Simulation summary

HSE06 run on Tl3Zn2F7 (R3m, #160) finished: theoretical least direct gap = 4.97 eV
optB86b-vdW run on Si2H3ClF4 (R3m, #160) finished: magnetic moment = 0.00 μB/atom
r2SCANh run on MgBe2H6 (Cm) finished: theoretical least direct gap = 5.16 eV, density = 0.92 g/cm³, energy above competing phases = 83 meV/atom
r2SCAN0 run on hexagonal LaCl3 (P63/m) finished: formation energy = -2.89 eV/atom [lab value: formation enthalpy = -1071 kJ/mol (hexagonal)]